DFT results

Q: What does HISS give for Cs3AgF4 (space group Immm)?
A: The mean electron effective mass is 0.62 m_e.

Task: estimate the r²SCAN+D3(BJ) result for a freestanding sheet of monoclinic Br1 Cl1 Zr1 (space group #11) (2L) (remark: doubtful).
Answer: mean electron effective mass 0.55 m_e

Q: What does N12 give for tetragonal Ca1 Sr4 Te5 (space group #139) (remark: doubtful)?
A: The mean electron effective mass is 0.35 m_e.

Q: What does HISS give for a sheet of SiC (space group R3m) (3 layers)?
A: The mean electron effective mass is 0.40 m_e.